LDA predicts that the (0001) surface of ilmenite CdSnO3 (space group R-3) (9.9 Å film) has a mean distance to the nearest neighbour of 2.065 Å, a distance between the film's outermost nuclei of 7.831 Å and a shortest distance between two atoms of 2.022 Å. PBE gives CaWO4(001) (space group I41/a) (d_slab = 11.5 Å) a mean distance to the nearest neighbour of 1.906 Å, a distance between the film's outermost nuclei of 10.56 Å and a shortest distance between two atoms of 1.781 Å.